Calculated properties

interstitial H in amorphous In-Ga-Zn oxide (In:Ga:Zn = 2:1:3), 162-atom sample no. 6 / DD-PBE0 (remark: a learned potential made the glass; not checked against measurements) / Ec − E(+1/-1) between the ground-state sites of the two charge states (q = -1: hydride only): -0.84 eV / Ec − E(+1/-1), lowest-energy site for each charge state: -0.66 eV
N on O's site in amorphous In-Ga-Zn oxide (In:Ga:Zn = 5:1:3), at an O site originally bonded to Zn at 2.06 Å, In at 2.09 Å, In at 2.12 Å, In at 2.46 Å / DD-PBE0 (remark: a learned potential made the glass; not checked against measurements, and a related check on crystals missed; one site in one model) / (+1/−1) CTL below the CBM: 0.86 eV / (+1/−1) CTL above the VBM: 1.92 eV
freestanding monolayer h-BN with W substituted at the N site / r2SCAN+rVV10 with spin–orbit coupling (remark: the conduction band edge is a weakly bound state; such values missed their lab check) / (+1/0) CTL below the CBM: 4.91 eV / (0/−1) CTL below the CBM: 1.71 eV
interstitial molecular O2 in amorphous InGaZnO4 quenched at 270 K/ps, at a site beside a void where it rests at charge 0 as a triplet O2 molecule, with O bonded to no metal, and O bonded to In at 2.59 Å / HSE06 (relaxed in HSE06) (remark: a learned potential made the glass; not checked against measurements, and a related check on crystals missed; one site in one model) / (0/−2) CTL below the CBM: 0.59 eV / (0/−1) CTL below the CBM: 1.06 eV / (−1/−2) CTL below the CBM: 0.13 eV